DFT results

r2SCAN run on TiCoB2 [P21/c] finished: average distance from the Co site to its 7 nearest neighbors = 2.236 Å